First-principles data

Q: What does LAK with a full core hole on r²SCAN geometries give for an O atom (neighbours Ga at 1.89 Å (which has 4 O), In at 2.12 Å (3 O), In at 2.15 Å (5 O); 3.39 Å from the defect) at an O vacancy (charge 0; the missing O was bonded to 2 In and 2 Zn; nearest metals In at 1.5 Å, Zn at 2.3 Å, In at 2.3 Å, Zn at 3.3 Å and Ga at 3.4 Å) in underdense amorphous InGaZnO$_4$ of density 5.24 g/cm³ (broadened by 1 eV, energy scale aligned to the experimental peak of ZnO) (remark: such values missed their lab check; a learned potential made the glass)?
A: The oxygen K-edge XAS onset (0.25 Mb cross-section threshold) is 531.16 eV, the center of mass of the O K-edge XAS spectrum between 528 and 548 eV is 538.10 eV, the X-ray absorption peak energy E$_p$ (O K edge, 1st of 3 peaks) is 532.9 eV, the energy of the 2nd of 3 maxima in the oxygen K-edge X-ray absorption spectrum is 536.2 eV and the E$_{peak}$ (O K-edge absorption, peak 3 of 3) is 542.2 eV.

Task: estimate the DFT-HSE06 result for the point defect Pt$_\text{Si}$ in alpha-quartz silica (P3$_2$21, trigonal) (total magnetic moment 1 μB for q = -3 and 0 μB for q = -4) (remark: one charge is never the lowest (negative U); an unsure charge correction; one vibration describes it poorly; such values missed their lab check).
Answer: electron–phonon coupling strength (Huang–Rhys factor) in charge state -3, from the geometry of charge state -4 40, effective vibrational quantum ħΩ at charge -3 along the generalized coordinate Q between charge states -3 and -4 29 meV, electron–phonon coupling strength (Huang–Rhys factor) in charge state -4, from the geometry of charge state -3 55, effective vibrational quantum ħΩ at charge -4 along the generalized coordinate Q between charge states -3 and -4 19 meV and PL FWHM (0 K, hole capture, initial charge -4) 0.56 eV